First-principles data

DFT-PBE gives MoFeNi in P21/m, no. 11 an E_f of 0.0 eV atom⁻¹.